DFT results

When Zr5Sb3P (space group P63/mcm) (r2SCAN structure) is calculated with r2SCAN + spin-orbit coupling, the ballistic conductance per unit area across the (0001) plane is 0.431 ×10¹⁵ S/m², the ballistic conductance per unit area across the (10-10) plane is 0.316 ×10¹⁵ S/m², the ballistic conductance per unit area across the (11-20) plane is 0.317 ×10¹⁵ S/m² and the ballistic conductance per unit area across the (10-11) plane is 0.396 ×10¹⁵ S/m².
When half-Heusler magnesium silver antimonide (r2SCAN-optimized geometry) is calculated with r2SCAN + spin-orbit coupling (remark: without dispersion, so weakly bound layers or chains may lie too far apart), the ballistic conductance per unit area across the (001) plane is 0.120 ×10¹⁵ S/m², the ballistic conductance per unit area across the (110) plane is 0.128 ×10¹⁵ S/m² and the ballistic conductance per unit area across the (111) plane is 0.131 ×10¹⁵ S/m².
When Bi2PdO4 (space group I4cm) (r2SCAN structure) is calculated with LAK (remark: it has a gap, or nearly one, in some functional, so may be no metal), the ballistic conductance per unit area across the (001) plane is 0.0937 ×10¹⁵ S/m², the ballistic conductance per unit area across the (100) plane is 0.0752 ×10¹⁵ S/m², the ballistic conductance per unit area across the (110) plane is 0.0753 ×10¹⁵ S/m², the ballistic conductance per unit area across the (101) plane is 0.0914 ×10¹⁵ S/m² and the ballistic conductance per unit area across the (111) plane is 0.0901 ×10¹⁵ S/m².
When Pt2MgCa2 (space group Immm) (r2SCAN-relaxed structure, a < b < c) is calculated with LAK, the ballistic conductance per unit area across the (111) plane is 0.542 ×10¹⁵ S/m².
We ran DFT (PBEsol) on α2-ZnAu3 (structure relaxed with r2SCAN, axes chosen so that a > b > c) and found that its ballistic conductance per unit area across the (111) plane is 0.396 ×10¹⁵ S/m².
We ran DFT (r2SCAN) on Ni4YSi (space group Cmmm) (in the setting with a < b) (remark: not checked against measurements) and found that its ballistic conductance per unit area across the (001) plane is 0.680 ×10¹⁵ S/m², its ballistic conductance per unit area across the (100) plane is 0.581 ×10¹⁵ S/m², its ballistic conductance per unit area across the (010) plane is 0.728 ×10¹⁵ S/m², its ballistic conductance per unit area across the (110) plane is 0.611 ×10¹⁵ S/m², its ballistic conductance per unit area across the (101) plane is 0.645 ×10¹⁵ S/m² and its ballistic conductance per unit area across the (011) plane is 0.717 ×10¹⁵ S/m².
We ran LAK on spinel Zr2CuS4 (r2SCAN-optimized geometry) and found that its ballistic conductance per unit area across the (001) plane is 0.318 ×10¹⁵ S/m², its ballistic conductance per unit area across the (110) plane is 0.341 ×10¹⁵ S/m² and its ballistic conductance per unit area across the (111) plane is 0.351 ×10¹⁵ S/m².
We ran LAK on Ni2LuSi2 (space group I4/mmm) (remark: not checked against measurements) and found that its ballistic conductance per unit area across the (001) plane is 0.861 ×10¹⁵ S/m², its ballistic conductance per unit area across the (100) plane is 0.704 ×10¹⁵ S/m², its ballistic conductance per unit area across the (110) plane is 0.665 ×10¹⁵ S/m², its ballistic conductance per unit area across the (101) plane is 0.743 ×10¹⁵ S/m², its ballistic conductance per unit area across the (111) plane is 0.694 ×10¹⁵ S/m² and its ballistic conductance per area, mean over all planes is 0.766 ×10¹⁵ S/m².
We ran DFT (PBEsol) on BaPt4Ge12 (space group Im-3) (r2SCAN structure) and found that its ballistic conductance per unit area across the (001) plane is 0.382 ×10¹⁵ S/m², its ballistic conductance per unit area across the (110) plane is 0.387 ×10¹⁵ S/m² and its ballistic conductance per unit area across the (111) plane is 0.389 ×10¹⁵ S/m².
We ran DFT (PBEsol) on NiLu (space group Pnma) (relaxed using the r2SCAN functional, b the shortest axis and a the longest) and found that its ballistic conductance per unit area across the (111) plane is 0.577 ×10¹⁵ S/m².
We ran DFT (r2SCAN) on Ta5N6 (space group P63/mcm) (r2SCAN-optimized geometry) and found that its ballistic conductance per unit area across the (0001) plane is 0.488 ×10¹⁵ S/m², its ballistic conductance per unit area across the (10-10) plane is 0.365 ×10¹⁵ S/m², its ballistic conductance per unit area across the (11-20) plane is 0.363 ×10¹⁵ S/m² and its ballistic conductance per unit area across the (10-11) plane is 0.403 ×10¹⁵ S/m².
We ran LAK on Be5Sc (space group P6/mmm) (r2SCAN-optimized geometry) and found that its ballistic conductance per unit area across the (0001) plane is 0.581 ×10¹⁵ S/m², its ballistic conductance per unit area across the (10-10) plane is 0.595 ×10¹⁵ S/m², its ballistic conductance per unit area across the (11-20) plane is 0.618 ×10¹⁵ S/m² and its ballistic conductance per unit area across the (10-11) plane is 0.652 ×10¹⁵ S/m².